Computed values

- (10-10) CuScGe surface [No. 189], 16.7 Å thick: r²SCAN+SOC work function 3.09 eV
- Pd13Ni2 [P-1], (010) surface, 12.6 Å film: HISS N(E) within ~0.2 eV of E_F 0.264 states/eV per atom, spin polarization near the Fermi level -30.77 %, maximum local spin moment 1.611 Bohr magnetons
- Co4IrNb [No. 216], neutral Ir-on-Co antisite (IrCo), 24-atom cell, chemical potentials of the pure elements: DFT-HSE06 (remark: doubtful: it includes the strain energy of another functional's geometry) ΔE_f -0.63 eV
- (110) CrMo2W surface [No. 99], 8.7 Å thick: DFT (LDA) work function 4.93 eV
- AgLaMg2 [No. 216], neutral vacancy on the Mg sublattice (VMg) (next to 4 Ag and 4 Mg), 64-atom cell, chemical potentials of the pure elements: DFT-HSE06 (remark: doubtful: it includes the strain energy of another functional's geometry) ΔE_f 1.81 eV
- SrTeH6 [No. 12]: DFT-r2SCAN E_form 0.31 eV/atom
- (10-10) Ga6Au3Sr2 surface [No. 189], 6.8 Å thick: DFT-r2SCAN mean nearest-neighbour (NN) spacing 2.675 Å, vertical distance between the film's topmost and bottommost nuclei 4.622 Å, minimum distance between any two atoms 2.448 Å
- In4Ga2Te3Se3 [P3m1], neutral Se vacancy (site 1 of 3), 36-atom cell, from the pure elements: HSE06+D3(BJ) (remark: doubtful: it includes the strain energy of another functional's geometry) ΔE_f 3.12 eV